AM05 run on Mg5ZnO6 (C2/m), +2% biaxial strain in the (001) plane (remark: doubtful) finished: hole mass (harmonic mean over directions) = 2.157 m_e
WC run on MgZn4O5 (I-4m2), +3% (110) biaxial strain finished: hole mass (harmonic mean over directions) = 0.555 m_e
PBE+D3(BJ) run on WMo3S8 (P-6m2), +0.5% (0001) biaxial strain finished: hole mass (harmonic mean over directions) = 0.690 m_e, energy relative to the unstrained cell = 0.666 meV/atom, mean in-plane stress, positive in tension = 1.418 GPa
LDA run on AlB3N4 (Amm2), under an applied pressure of 1 GPa (remark: doubtful) finished: hole mass (harmonic mean over directions) = 1.319 m_e
r2SCAN run on WMoO6 (P4/mmm) (remark: doubtful) finished: hole mass (harmonic mean over directions) = 1.700 m_e
LDA run on In2GaAlS6 (P-6m2) (remark: doubtful: the gap is so narrow that the bands may be inverted) finished: hole mass (harmonic mean over directions) = 0.780 m_e
LDA run on Mg2SnSiO6 (R3), uniaxially strained by +1.5% along [0001] finished: hole mass (harmonic mean over directions) = 2.124 m_e
PBE run on KCO2 (Pbam), +3% shear strain between [010] and [001] (remark: doubtful) finished: hole mass (harmonic mean over directions) = 2.990 m_e
PBE run on Sr2BiNbO6 (I4/m) finished: hole mass (harmonic mean over directions) = 0.411 m_e
PBEsol run on MoTe2, two-dimensional structure finished: hole mass (harmonic mean over directions) = 0.697 m_e, mean in-plane Young's modulus of the sheet = 88.18 N/m
SCAN run on Cu3AgBr4 (P-43m) finished: hole mass (harmonic mean over directions) = 0.636 m_e
r2SCAN run on AcBr3 (P63/m) (remark: doubtful) finished: hole mass (harmonic mean over directions) = 1.551 m_e
PBEsol run on InScO3 (P3m1) (remark: doubtful) finished: hole mass (harmonic mean over directions) = 1.267 m_e
LDA run on Na3ZnCl5 (I4/mcm) finished: hole mass (harmonic mean over directions) = 2.181 m_e
LDA run on CdZnGa4O8 (F-43m), -3.6% (110) biaxial strain, out-of-plane dimension fixed (remark: doubtful) finished: hole mass (harmonic mean over directions) = 1.858 m_e
r2SCAN+D3(BJ) run on SnPtS4 (P2/m) finished: hole mass (harmonic mean over directions) = 0.857 m_e